{"compound": "tetragonal Hf-Zn-Ga compound Hf₄ZnGa", "space_group": "I422, No. 97", "method": "PET-MAD-S 1.6 (machine-learned potential)", "formation energy [eV per atom]": -0.34}
{"compound": "antiperovskite InCo₃N", "method": "DFT-PBEsol", "formation energy [eV per atom]": -0.13}
{"compound": "rhombohedral Ba-Au-Zn compound BaAuZn₂", "space_group": "R3m, No. 160", "method": "OFR2", "formation energy [eV per atom]": -0.41}
{"compound": "orthorhombic Mo-Au compound MoAu", "space_group": "Pmmn, No. 59", "method": "MACE-MPA-0 (machine-learned potential)", "remark": "doubtful: it relaxed to a cell whose proportions differ from the given one's by over 8%", "formation energy [eV per atom]": 0.23}
{"compound": "cubic sodium strontium aluminum hydride NaSrAlH₆", "space_group": "F4̄3m, No. 216", "method": "PET-OMAD-S+D3(BJ) (machine-learned potential)", "formation energy [eV per atom]": -0.38}
{"compound": "tetragonal Ga₂NP", "space_group": "P4̄m2, No. 115", "method": "DFT-r2SCAN", "formation energy [eV per atom]": -0.38}
{"compound": "tetragonal indium gallium arsenide In₃GaAs₄", "space_group": "P4̄m2, No. 115", "method": "DFT (LDA)", "formation energy [eV per atom]": -0.22}
{"compound": "CdZnPb2Sb4", "space_group": "I-4", "method": "MS0", "remark": "doubtful: it includes the strain energy of another functional's geometry", "formation energy [eV per atom]": 0.04}
{"compound": "Ca4AlGa3O10", "space_group": "Fmm2", "method": "DFT-PBEsol", "formation energy [eV per atom]": -2.60}
{"compound": "Ta5Ni2", "space_group": "I4/mmm", "method": "r²SCAN+rVV10", "formation energy [eV per atom]": -0.11}
{"compound": "tetragonal Zn-Ni-In compound ZnNi₂In", "space_group": "P4/mmm, No. 123", "method": "SevenNet-0 (machine-learned potential)", "formation energy [eV per atom]": -0.17}
{"compound": "Sr2YLuAg2Se6", "space_group": "Cm", "method": "WC", "remark": "doubtful: it includes the strain energy of another functional's geometry", "formation energy [eV per atom]": -1.59}
{"compound": "orthorhombic Al₃As₂Sb", "space_group": "Imm2, No. 44", "method": "DFT-HSE06", "remark": "doubtful: it includes the strain energy of another functional's geometry", "formation energy [eV per atom]": -0.50}
{"compound": "tetragonal indium aluminum arsenide InAl₃As₄", "space_group": "I4̄2m, No. 121", "method": "MS2", "remark": "doubtful: it includes the strain energy of another functional's geometry", "formation energy [eV per atom]": -0.50}
{"compound": "monoclinic SnCdAg₂SeS₃", "space_group": "Pm, No. 6", "method": "PET-OMAD-S (machine-learned potential)", "formation energy [eV per atom]": -0.28}
{"compound": "tetragonal lithium indium sulfide LiInS₂", "space_group": "P4̄m2, No. 115", "method": "RPA@r²SCAN", "formation energy [eV per atom]": -1.20}
{"compound": "CsKPt3Se4", "space_group": "Fmm2", "method": "rev-vdW-DF2", "remark": "doubtful: it relaxed to a cell whose proportions differ from the given one's by over 8%", "formation energy [eV per atom]": -0.61}
{"compound": "rhombohedral Al₃In₄Sb₄As₃", "space_group": "R3m, No. 160", "method": "DFT (LDA)", "remark": "doubtful: it includes the strain energy of another functional's geometry", "formation energy [eV per atom]": -0.15}
{"compound": "TaNb3AsP3", "space_group": "Cm", "method": "SOGGA", "formation energy [eV per atom]": -1.02}
{"compound": "trigonal TaSi₃C₄", "space_group": "P3m1, No. 156", "method": "optB88-vdW", "remark": "doubtful: it includes the strain energy of another functional's geometry", "formation energy [eV per atom]": -0.10}
{"compound": "cubic Co-In compound Co₇In", "space_group": "Fm3̄m, No. 225", "method": "DFT-r2SCAN", "formation energy [eV per atom]": 0.16}
{"compound": "rhombohedral ZnMg₃SeTe₃", "space_group": "R3m, No. 160", "method": "PET-OMAD-S (machine-learned potential)", "formation energy [eV per atom]": -0.80}
{"compound": "orthorhombic SnMgAsP", "space_group": "I2₁2₁2₁, No. 24", "method": "DFT-r2SCAN", "formation energy [eV per atom]": -0.41}
{"compound": "rhombohedral magnesium zinc oxide Mg₃ZnO₄", "space_group": "R3̄m, No. 166", "method": "DFT-HSE06", "remark": "doubtful: it includes the strain energy of another functional's geometry", "formation energy [eV per atom]": -2.50}